Computed values

Within r²SCAN on HSE06 geometries, the (C_N + Ti_Al) complex in wurtzite AlN in P63mc (charge +1, spin 1/2, about C3v symmetry, nucleus: Ti with 3 N at 1.92 Å and 1 C at 1.97 Å, part of the defect, 1.97 Å from the atom with the most spin) (remark: not checked against measurements) is found to have a nuclear quadrupole coupling constant CQ of ⁴⁷Ti of 36.0 MHz.